First-principles data

1. orthorhombic copper selenophosphate in Pmn21, no. 31, S_i: the study of a defect (r2SCAN, against HSE06's band edges) E_form (mid-gap Fermi level, growth conditions favoring the defect) 1.99 eV, interstitial formation energy at mid-gap (elemental reference) 1.65 eV
2. rhombohedral CuGePS in R3m, no. 160: r2SCAN meta-GGA incompressibility 87 GPa
3. orthorhombic Ti3ZnN in Cmcm, no. 63: r2SCAN meta-GGA elastic shear modulus 106 GPa, Young's modulus 260 GPa
4. SrS3 in Pc: HSE06 hybrid DFT computed band gap 2.28 eV